According to SevenNet-l3i5 (machine-learned potential), Mn$_2$Co intermetallic in P$\bar{3}$m1 (remark: doubtful) has an elastic constant C44 of 26.62 GPa, a Poisson's ratio (Hill average) of 0.349, a longitudinal speed of sound in a polycrystal of 5.691 km/s, a transverse speed of sound in a polycrystal of 2.740 km/s and an elastic Debye temperature of 411.1 K.
According to PET-OMat-S+D3(BJ) (machine-learned potential), the calcium magnesium selenide CaMgSe$_2$ in R$\bar{3}$m has an elastic constant C44 of 41.60 GPa, a Poisson's ratio (Hill average) of 0.237, a longitudinal speed of sound in a polycrystal of 5.107 km/s, a transverse speed of sound in a polycrystal of 2.997 km/s and an elastic Debye temperature of 350.2 K.
At the PET-OMat-S (machine-learned potential) level, WRu$_4$Al$_3$ intermetallic in P4/mmm shows an elastic constant C44 of 112.7 GPa, a Poisson's ratio (Hill average) of 0.281, a longitudinal speed of sound in a polycrystal of 6.201 km/s, a transverse speed of sound in a polycrystal of 3.419 km/s and an elastic Debye temperature of 471.3 K.
At the MACE-MPA-0 (machine-learned potential) level, AlAsO$_4$ in I$\bar{4}$ shows an elastic constant C44 of 14.81 GPa, a Poisson's ratio (Hill average) of 0.180, a longitudinal speed of sound in a polycrystal of 4.160 km/s, a transverse speed of sound in a polycrystal of 2.598 km/s and an elastic Debye temperature of 327.5 K.
At the DFT (PBEsol) level, In$_6$P$_3$AsSb$_2$ in P3m1 shows an elastic constant C44 of 22.02 GPa, a Poisson's ratio (Hill average) of 0.306, a Vickers hardness (empirical estimate) of 3.641 GPa, a longitudinal speed of sound in a polycrystal of 4.042 km/s, a transverse speed of sound in a polycrystal of 2.135 km/s and an elastic Debye temperature of 231.9 K.
According to DFT (PBEsol), B5N2P2As in I-4m2 has an elastic constant C44 of 201.0 GPa, a Poisson's ratio (Hill average) of 0.163, a Vickers hardness (empirical estimate) of 26.94 GPa, a longitudinal speed of sound in a polycrystal of 10.78 km/s, a transverse speed of sound in a polycrystal of 6.840 km/s and an elastic Debye temperature of 1056 K.
According to PET-MAD-S 1.6 (machine-learned potential), TiSi$_3$C$_4$ in R3m has an elastic constant C44 of 86.05 GPa and a Poisson's ratio (Hill average) of 0.233.
At the SevenNet-0 (machine-learned potential) level, Zr$_2$TiCu intermetallic in P4/mmm (remark: doubtful: it relaxed to a cell whose proportions differ from the given one's by over 8%) shows an elastic constant C44 of 27.76 GPa, a Poisson's ratio (Hill average) of 0.417, a longitudinal speed of sound in a polycrystal of 4.702 km/s, a transverse speed of sound in a polycrystal of 1.773 km/s and an elastic Debye temperature of 223.8 K.